Computed values

We ran r2SCAN on a neutral Ti-on-Si antisite (site 3 of 3) in Ti4Si3Ge [P2/m] (32-atom cell) and found that its density of states within about 0.4 eV of the Fermi level is 0.599 states/eV per atom. We ran LDA on hexagonal AlTi2 [P6_3/mmc] and found that its density of states within about 0.4 eV of the Fermi level is 1.132 states/eV per atom. When a neutral N-on-C antisite in Hf4Ti2CN5 [P3m1] (48-atom cell) is calculated with LDA, the density of states within about 0.4 eV of the Fermi level is 0.319 states/eV per atom. When trigonal Cu2Au7 [P-31m] is calculated with HSE06, the density of states within about 0.4 eV of the Fermi level is 0.232 states/eV per atom. When cubic perovskite FeBaO3 is calculated with r²SCAN+rVV10, the density of states within about 0.4 eV of the Fermi level is 0.160 states/eV per atom, the spin polarisation near the Fermi level is 36.36 % and the largest spin moment on one atom is 3.405 μB. When orthorhombic NiFePd2Co6 [Amm2] is calculated with PBEsol, the density of states within about 0.4 eV of the Fermi level is 1.001 states/eV per atom, the spin polarisation near the Fermi level is -53.98 %, the largest spin moment on one atom is 2.751 μB and the energy of mixing from Co3PdNi and Co3PdFe in the Cmcm structure is 0.985 meV/atom. When Ga at the Pt position in rhombohedral AuPt2Sr4 [R-3m] (dopant: Ga, 25%) is calculated with r2SCAN, the density of states within about 0.4 eV of the Fermi level is 0.582 states/eV per atom. When a neutral vacant Cr site in rhombohedral CrV4 [R-3m] (simulation box of 35 atoms) is calculated with r2SCAN, the density of states within about 0.4 eV of the Fermi level is 1.250 states/eV per atom. We ran mTASK on the neutral C interstitial in monoclinic CrV4Ti [C2/m] (simulation box of 24 atoms) and found that its density of states within about 0.4 eV of the Fermi level is 1.170 states/eV per atom. We ran PBEsol on Ag at the Hg position in monoclinic HgCuF5 [C2/m] (1 out of 4) and found that its density of states within about 0.4 eV of the Fermi level is 0.243 states/eV per atom, its spin polarisation near the Fermi level is 3.23 %, its net spin moment of the cell is 0.944 μB and its largest spin moment on one atom is 0.818 μB. When tetragonal RuV5Si2 [P-4m2] is calculated with MS1, the density of states within about 0.4 eV of the Fermi level is 0.558 states/eV per atom. When tetragonal Nb3Si2 [P4/mbm] is calculated with PBEsol, the density of states within about 0.4 eV of the Fermi level is 0.591 states/eV per atom, the shear modulus (Hill average) is 119.4 GPa, the Young's modulus (Hill average) is 300.2 GPa, the elastic constant C11 is 359.6 GPa, the elastic constant C12 is 147.0 GPa and the elastic constant C13 is 135.3 GPa. We ran optB86b-vdW on NiAs-type SnIr [P6_3/mmc] and found that its density of states within about 0.4 eV of the Fermi level is 0.443 states/eV per atom. When trigonal Hf5S3Se5Te2 [P3m1] is calculated with HSE06+D3(BJ), the density of states within about 0.4 eV of the Fermi level is 0.161 states/eV per atom. We ran LDA on monoclinic MoTaS2Se2 [P2/m] and found that its density of states within about 0.4 eV of the Fermi level is 0.533 states/eV per atom. We ran optB86b-vdW on Sn substituting for Se (site 4 of 4) in 6R-TaSe2 [R3m] (25% Sn) and found that its density of states within about 0.4 eV of the Fermi level is 0.479 states/eV per atom. We ran r²SCAN+SOC on orthorhombic MoZrN2 [Pnma] and found that its density of states within about 0.4 eV of the Fermi level is 0.295 states/eV per atom. When monoclinic Al3ZnSr2 [Cm] is calculated with optB88-vdW, the density of states within about 0.4 eV of the Fermi level is 0.459 states/eV per atom. When Hg substituting for Zn in Pd7Au3Zn2 [Fmmm] (1 in 6) is calculated with r2SCAN, the density of states within about 0.4 eV of the Fermi level is 0.667 states/eV per atom. We ran mBEEF on Os at the Fe position in tetragonal PtFeMn6 [P4/mmm] (1 out of 4) (remark: doubtful) and found that its density of states within about 0.4 eV of the Fermi level is 0.974 states/eV per atom, its spin polarisation near the Fermi level is -8.85 %, its net spin moment of the cell is 44.59 μB and its largest spin moment on one atom is 3.111 μB. We ran AM05 on neutral Ag on the vanadium site in tetragonal Al2AgV [P4/mmm] (simulation box of 32 atoms) and found that its density of states within about 0.4 eV of the Fermi level is 0.466 states/eV per atom. When Na at the vanadium position in tetragonal V2ZnO4 [I4_1/amd] (1 out of 8) is calculated with PBEsol (remark: not the ground state), the density of states within about 0.4 eV of the Fermi level is 0.582 states/eV per atom, the spin polarisation near the Fermi level is 81.57 %, the net spin moment of the cell is 11.98 μB and the largest spin moment on one atom is 1.518 μB. We ran PBEsol on tetragonal La5CSe4 [I4] and found that its density of states within about 0.4 eV of the Fermi level is 0.466 states/eV per atom. When neutral Ga on the Sb site (site 1 of 2) in monoclinic Ga8N3P3Sb2 [Pm] (simulation box of 32 atoms) is calculated with PBEsol, the density of states within about 0.4 eV of the Fermi level is 0.109 states/eV per atom. When Ba3Hf2InO9 [P-3m1] is calculated with PBEsol, the density of states within about 0.4 eV of the Fermi level is 0.701 states/eV per atom. When neutral interstitial Te in trigonal ordered PtSe1.8Te0.2 [P3m1] (simulation box of 45 atoms) is calculated with OFR2, the density of states within about 0.4 eV of the Fermi level is 0.273 states/eV per atom. When a neutral Ge interstitial in Ca2FeIr4Ge3 [P-4m2] (30-atom cell) is calculated with PBEsol (remark: not the ground state), the density of states within about 0.4 eV of the Fermi level is 0.517 states/eV per atom, the spin polarisation near the Fermi level is -16.46 %, the net spin moment of the cell is 7.087 μB and the largest spin moment on one atom is 2.723 μB. We ran GAM on Mn at the vanadium position (next to 8 V) in cubic RuV7 [Im-3m] (1 out of 28) and found that its density of states within about 0.4 eV of the Fermi level is 1.275 states/eV per atom. When Ir at the Pd position in 1T-palladium ditelluride (dopant: Ir, 11.1%) is calculated with r2SCAN, the density of states within about 0.4 eV of the Fermi level is 0.442 states/eV per atom. When Li substituting for Al in hcp Al [P63/mmc] (2.78% Li) is calculated with LAK (remark: doubtful), the density of states within about 0.4 eV of the Fermi level is 0.345 states/eV per atom. We ran r²SCAN+SOC on Au substituting for Mg in MgAg2Zn [Fm-3m] (1 in 8) and found that its density of states within about 0.4 eV of the Fermi level is 0.273 states/eV per atom. We ran r2SCAN on Li at the Pd position (site 2 of 3) in tetragonal Ni2Pd3CoFe6 [P4mm] (dopant: Li, 16.7%) and found that its density of states within about 0.4 eV of the Fermi level is 0.675 states/eV per atom, its spin polarisation near the Fermi level is -62.41 %, its net spin moment of the cell is 44.55 μB and its largest spin moment on one atom is 3.194 μB.